formula & symmetry & case & theory & remark & result \\
\hline
Ca2CdSeO6 & Fm-3m, #225 & - & HSE06 & doubtful: the cell is unstable against strain in DFT & stiffness matrix element C11 274.6 GPa; stiffness matrix element C12 81.79 GPa; stiffness matrix element C44 -70.18 GPa \\
La4SbS7 & P-4m2, #115 & - & SevenNet-0 (machine-learned potential) & - & stiffness matrix element C11 114.0 GPa; stiffness matrix element C12 62.10 GPa; stiffness matrix element C13 28.74 GPa; stiffness matrix element C33 97.51 GPa; stiffness matrix element C44 -19.74 GPa \\
KInO2 & R-3m, #166 & cell parameters taken from AgInO2 & LDA & - & stiffness matrix element C11 214.3 GPa; stiffness matrix element C12 93.03 GPa; stiffness matrix element C13 147.3 GPa; stiffness matrix element C33 448.4 GPa; stiffness matrix element C44 -95.36 GPa \\
Co2Ru2GeSi & P4mm, #99 & - & PBEsol & doubtful: the cell is unstable against strain in DFT & stiffness matrix element C11 272.6 GPa; stiffness matrix element C12 125.5 GPa; stiffness matrix element C13 149.3 GPa; stiffness matrix element C33 382.5 GPa; stiffness matrix element C44 -33.44 GPa \\